* PbSnI4 (lead tin iodide) (P2/m): PBE+D3(BJ) hole conductivity effective mass (directional harmonic mean) 0.696 mₑ, shear modulus (VRH average) 7.13 GPa, modulus of elasticity (Hill average) 18.32 GPa